| compound | case | functional | ionization potential [eV] |
|---|---|---|---|
| Si4H | sheet, with F for the outermost H | GGA-PBE | 6.66 |
| ferroelectric orthorhombic zirconia | (100) face, thickness t = 7.9 Å | PBE0@PBE | 8.92 |